{"formula": "hexagonal Sn2Hf6P", "sg": "#189", "xc": "DFT (r2SCAN)", "first-neighbor distance r(Hf–P) [Å]": 2.62, "first-neighbor distance r(Hf–Sn) [Å]": 2.91}
{"formula": "tetragonal Ga3ZnLa", "sg": "#107", "xc": "DFT (r2SCAN)", "first-neighbor distance r(Zn–Ga) [Å]": 2.45, "first-neighbor distance r(La–Ga) [Å]": 3.30}
{"formula": "orthorhombic PtPd2RhGe2", "sg": "#26", "xc": "DFT (r2SCAN)", "first-neighbor distance r(Pt–Ge) [Å]": 2.44, "first-neighbor distance r(Pd–Ge) [Å]": 2.47, "first-neighbor distance r(Rh–Ge) [Å]": 2.49}
{"formula": "cubic Ni5CuTe8", "sg": "#216", "xc": "DFT (r2SCAN)", "first-neighbor distance r(Ni–Te) [Å]": 2.48, "first-neighbor distance r(Cu–Te) [Å]": 2.52}
{"formula": "tetragonal ZnPtMg2", "sg": "#119", "xc": "DFT (r2SCAN)", "first-neighbor distance r(Mg–Pt) [Å]": 2.78, "first-neighbor distance r(Mg–Zn) [Å]": 2.78}
{"formula": "tetragonal AlIr2TiCa", "sg": "#119", "xc": "DFT (r2SCAN)", "first-neighbor distance r(Ir–Al) [Å]": 2.53, "first-neighbor distance r(Ti–Ir) [Å]": 2.53, "first-neighbor distance r(Ca–Ir) [Å]": 3.17}
{"formula": "rhombohedral MnNiTeS", "sg": "#160", "xc": "r2SCAN+rVV10", "first-neighbor distance r(Ni–S) [Å]": 2.21, "first-neighbor distance r(Mn–S) [Å]": 2.42, "first-neighbor distance r(Ni–Te) [Å]": 2.47}
{"formula": "rhombohedral Zn2Co3", "sg": "#166", "xc": "DFT (r2SCAN)", "Co–Co nearest-neighbor distance [Å]": 2.43, "Zn–Zn nearest-neighbor distance [Å]": 2.55}
{"formula": "monoclinic ScMnN2", "sg": "#12", "xc": "DFT (r2SCAN)", "first-neighbor distance r(Mn–N) [Å]": 1.98, "first-neighbor distance r(Sc–N) [Å]": 2.16}
{"formula": "TlCuHgSe2", "sg": "P2/c", "xc": "r2SCAN+rVV10", "first-neighbor distance r(Cu–Se) [Å]": 2.25, "first-neighbor distance r(Hg–Se) [Å]": 2.71, "first-neighbor distance r(Tl–Se) [Å]": 3.17}
{"formula": "triclinic C3H8Cl5N2NaO2Os", "sg": "#2", "xc": "r2SCAN+rVV10", "first-neighbor distance r(O–H) [Å]": 0.97, "first-neighbor distance r(N–H) [Å]": 1.02, "first-neighbor distance r(C–H) [Å]": 1.08, "first-neighbor distance r(C–N) [Å]": 1.33, "first-neighbor distance r(Os–N) [Å]": 2.02, "first-neighbor distance r(H–Cl) [Å]": 2.31}
{"formula": "monoclinic Np2URb3Se6", "sg": "#12", "xc": "r2SCAN+rVV10", "first-neighbor distance r(Np–Se) [Å]": 2.96, "first-neighbor distance r(U–Se) [Å]": 2.96, "first-neighbor distance r(Rb–Se) [Å]": 3.43}